Computed values

SnGeO4 (space group Cmmm), (100) surface, 6.5 Å film / HSE06@PBE / electron affinity: 6.84 eV
HfO2 (space group P42/nmc), (100) surface, 3.6 Å film / r2SCAN / mean distance to the closest neighbouring atom: 1.977 Å / distance between the top and bottom atomic planes of the slab: 1.870 Å / shortest interatomic distance: 1.977 Å